Simulation summary

crystal & system & theory & remark & (+1/0) charge transition level above the VBM of amorphous InGa₃Zn₂O₈ [eV] & (+1/0) charge transition level below the CBM of amorphous InGa₃Zn₂O₈ [eV] & (+1/0) charge transition level above the VBM of amorphous Al₂O₃ [eV] & (+1/0) charge transition level below the CBM of amorphous Al₂O₃ [eV] \\
\hline
interstitial O atom in the vicinity of the a-Al₂O₃/a-InGa₃Zn₂O₈ interface & 2.2 Å into the amorphous InGa3Zn2O8 from interface 1, bonded to 1 Al + 1 In + 1 Zn at charge +2, bonded to 2 Al + 1 Ga + 1 Zn at charge -2 & HSE06 & one site in one model; a metastable level; includes a wider rearrangement of the stack; the defect moves or rebonds away from this site; not converged with the cell's size; this method missed its lab check & 1.32 & 1.54 & 1.08 & 4.36 \\